First-principles data

LDA predicts that Cu4Cd3SnBi4 (P-43m) has a formation energy of 0.2 eV/atom.